Calculated properties

Compound  Space group  Theory  D_calc [g/cm³]  avg. NN distance rNN [angstrom]  Length of lattice vector a [angstrom]  Unit-cell parameter c [angstrom]  Mean bond length between the Ni site and its 6 nearest neighbours [angstrom]  measured
ilmenite-type NiMnO3  R-3  DFT (PBEsol)  5.949  1.876  4.839  13.35  2.003  a = 4.901 Å (ilmenite, 298 K)